Calculated properties

## wurtzite GaN with In on 8.33% of the cation sites, (0001) film at 0% biaxial strain, one quasi-random Ga44In4N48 cell
PBEsol results
remark: not checked against measurements
lattice constant a: 3.212 Å
lattice constant c: 5.229 Å

## wurtzite Al0.67Sc0.33N with B on 8.33% of the cation sites, stress-free, one quasi-random Al28Sc16B4N48 cell
PBEsol results
remark: not checked against measurements
lattice constant a: 3.252 Å
lattice constant c: 4.894 Å